Simulation summary

DFT (PBE) predicts that Ga₃Lu (space group Pm-3m) (under uniaxial strain of +4.5% in the [111] direction, other dimensions fixed) has a lowest zone-center optical phonon frequency (negative if imaginary) of 77.81 cm^-1.